First-principles data

compound; space group; system; method; remark; result
ZnMg2S3; Cc; S-on-Zn antisite (S(Zn)); r²SCAN with HSE06 band edges; -; "number of unpaired electrons in the +2 charge state 0.00; number of unpaired electrons in the +1 charge state 1; number of unpaired electrons in the 0 charge state 0.00; number of unpaired electrons in the -1 charge state 1; number of unpaired electrons in the -2 charge state 0.00"
K2PbO6H6; R-3; F dopant on an O site (F(O)); r²SCAN with HSE06 band edges; -; "number of unpaired electrons in the +1 charge state 0.00; number of unpaired electrons in the 0 charge state 1; number of unpaired electrons in the -1 charge state 0.00"
ZnAs2; P43212; Se dopant on an As site (Se(As)), 8b site (0.0, 0.98, 0.87); r²SCAN with HSE06 band edges; -; "number of unpaired electrons in the +1 charge state 0.00; number of unpaired electrons in the 0 charge state 1; number of unpaired electrons in the -1 charge state 0.00"
MoHfMgO6; P42nm; Hf vacancy (V(Hf)); r²SCAN with HSE06 band edges; further charges may be stable; "number of unpaired electrons in the +1 charge state 1; number of unpaired electrons in the -4 charge state 0.00"
Ba3S4I2; C2/c; O dopant on an I site (O(I)); r²SCAN+rVV10 with HSE06 band edges; further charges may be stable; "number of unpaired electrons in the 0 charge state 1; number of unpaired electrons in the -1 charge state 0.00"
TiO2(B); C2/m; Ga dopant on a Ti site (Ga(Ti)), 4i site at (0.19, 0, 0.78); r²SCAN with HSE06 band edges; further charges may be stable; "number of unpaired electrons in the 0 charge state 1; number of unpaired electrons in the -1 charge state 0.00"
beta-Sr2SiO4; -; Cl dopant on an O site (Cl(O)), Wyckoff position 4e at (0.29, 0.0, 0.57); r²SCAN with HSE06 band edges; -; "number of unpaired electrons in the +1 charge state 0.00; number of unpaired electrons in the 0 charge state 1; number of unpaired electrons in the -1 charge state 0.00"
PdCuSbS3; P212121; Te dopant on a Sb site (Te(Sb)); r²SCAN with HSE06 band edges; -; "number of unpaired electrons in the +1 charge state 0.00; number of unpaired electrons in the 0 charge state 1; number of unpaired electrons in the -1 charge state 0.00"
enargite-type Cu3PSe4; -; Sb dopant on a Se site (Sb(Se)), 4b site (0.24, 0.66, 0.62); r²SCAN with HSE06 band edges; -; "number of unpaired electrons in the 0 charge state 1; number of unpaired electrons in the -1 charge state 0.00"
K2Te; Fm-3m; F on Te's site; r²SCAN+rVV10 with HSE06 band edges; -; "number of unpaired electrons in the +1 charge state 0.00; number of unpaired electrons in the 0 charge state 1"
Si2CN4; Aea2; interstitial Ta (Ta(i)); r²SCAN with HSE06 band edges; further charges may be stable; number of unpaired electrons in the -3 charge state 0.00
Ca3SeS2; P-3m1; N dopant on a Se site (N(Se)); r²SCAN with HSE06 band edges; -; "number of unpaired electrons in the +1 charge state 2; number of unpaired electrons in the 0 charge state 1; number of unpaired electrons in the -1 charge state 0.00"
2H-WSe2; -; interstitial Mg (Mg(i)); r²SCAN+rVV10 with HSE06 band edges; further charges may be stable; "number of unpaired electrons in the +2 charge state 0.00; number of unpaired electrons in the +1 charge state 1; number of unpaired electrons in the 0 charge state 0.00"
ordered GaSb0.5P0.5; I-42d; interstitial P (P(i)); r²SCAN with HSE06 band edges; -; "number of unpaired electrons in the +1 charge state 0.00; number of unpaired electrons in the 0 charge state 1; number of unpaired electrons in the -1 charge state 0.00"
olivine Mg2SiO4; -; interstitial Si (Si(i)); r²SCAN with HSE06 band edges; further charges may be stable; "number of unpaired electrons in the +4 charge state 0.00; number of unpaired electrons in the +3 charge state 1; number of unpaired electrons in the +2 charge state 0.00; number of unpaired electrons in the +1 charge state 1; number of unpaired electrons in the 0 charge state 0.00"
ZnNaPO4; P21/c; interstitial Zn (Zn(i)); r²SCAN with HSE06 band edges; further charges may be stable; "number of unpaired electrons in the +2 charge state 0.00; number of unpaired electrons in the +1 charge state 1; number of unpaired electrons in the 0 charge state 0.00"
trirutile-type MgBi2O6; -; Mg vacancy (V(Mg)); r²SCAN with HSE06 band edges; further charges may be stable; "number of unpaired electrons in the +2 charge state 2; number of unpaired electrons in the +1 charge state 1"
In6TeO12; R-3; interstitial O; r²SCAN with HSE06 band edges; -; "number of unpaired electrons in the +2 charge state 0.00; number of unpaired electrons in the +1 charge state 1; number of unpaired electrons in the 0 charge state 0.00; number of unpaired electrons in the -2 charge state 0.00"
Bi2Sr2O7; Imma; interstitial Bi (Bi(i)); r²SCAN with HSE06 band edges; further charges may be stable; "number of unpaired electrons in the +5 charge state 0.00; number of unpaired electrons in the +4 charge state 1; number of unpaired electrons in the +3 charge state 0.00; number of unpaired electrons in the +2 charge state 1"
ZrS3; Cmcm; Zr vacancy (V(Zr)); r²SCAN+rVV10 with HSE06 band edges; -; "number of unpaired electrons in the 0 charge state 0.00; number of unpaired electrons in the -1 charge state 1; number of unpaired electrons in the -2 charge state 0.00"
Ag2ZnSnS4; I-4; Zn on Sn's site; r²SCAN with HSE06 band edges; -; "number of unpaired electrons in the +1 charge state 1; number of unpaired electrons in the 0 charge state 0.00; number of unpaired electrons in the -1 charge state 1; number of unpaired electrons in the -2 charge state 0.00"
YSi3N5; P212121; Si-on-N antisite (Si(N)), at (0.18, 0.7, 0.7), Wyckoff 4a; r²SCAN with HSE06 band edges; further charges may be stable; "number of unpaired electrons in the +3 charge state 0.00; number of unpaired electrons in the +2 charge state 1; number of unpaired electrons in the +1 charge state 0.00; number of unpaired electrons in the -1 charge state 0.00"
As2Se3; P-1; N dopant on a Se site (N(Se)), 2i site at (0.32, 0.78, 0.89); r²SCAN+rVV10 with HSE06 band edges; further charges may be stable; "number of unpaired electrons in the 0 charge state 1; number of unpaired electrons in the -1 charge state 0.00"
NbCu2KSe4; Ama2; Cu-on-K antisite (Cu(K)); r²SCAN+rVV10 with HSE06 band edges; -; "number of unpaired electrons in the 0 charge state 0.00; number of unpaired electrons in the -1 charge state 1"
BiO4I; Pca21; Mg dopant on a Bi site (Mg(Bi)); r²SCAN+rVV10 with HSE06 band edges; -; "number of unpaired electrons in the +3 charge state 0.00; number of unpaired electrons in the +2 charge state 1; number of unpaired electrons in the +1 charge state 0.00; number of unpaired electrons in the -1 charge state 0.00"
zinc blende Ge0.5Si0.5; F-43m; Ru dopant on a Ge site (Ru(Ge)); r²SCAN with HSE06 band edges; further charges may be stable; "number of unpaired electrons in the 0 charge state 0.00; number of unpaired electrons in the -1 charge state 1"
PbHgP14; Pnma; Si dopant on a P site (Si(P)), Wyckoff 4c, x = 0.09, y = 0.25, z = 0.39; r²SCAN with HSE06 band edges; further charges may be stable; "number of unpaired electrons in the +1 charge state 0.00; number of unpaired electrons in the 0 charge state 1; number of unpaired electrons in the -1 charge state 0.00"
CaTe2; Pa-3; N dopant on a Te site (N(Te)); r²SCAN+rVV10 with HSE06 band edges; -; "number of unpaired electrons in the +1 charge state 2; number of unpaired electrons in the 0 charge state 1; number of unpaired electrons in the -1 charge state 0.00"
AlGaSr2Se5; Cmc21; Ga-on-Al antisite (Ga(Al)); r²SCAN+rVV10 with HSE06 band edges; -; "number of unpaired electrons in the +1 charge state 1; number of unpaired electrons in the 0 charge state 0.00; number of unpaired electrons in the -1 charge state 1"
MoO3; Pna21; Sb dopant on a Mo site (Sb(Mo)); r²SCAN with HSE06 band edges; -; "number of unpaired electrons in the +3 charge state 0.00; number of unpaired electrons in the +2 charge state 1; number of unpaired electrons in the +1 charge state 0.00; number of unpaired electrons in the -1 charge state 0.00"
diamond cubic Si; Fd-3m; Y on Si's site; r²SCAN with HSE06 band edges; -; "number of unpaired electrons in the +1 charge state 0.00; number of unpaired electrons in the 0 charge state 1; number of unpaired electrons in the -1 charge state 0.00"
Cu2CaS2; P-3m1; Co dopant on a Cu site (Co(Cu)); r²SCAN with HSE06 band edges; further charges may be stable; "number of unpaired electrons in the +1 charge state 3; number of unpaired electrons in the 0 charge state 2"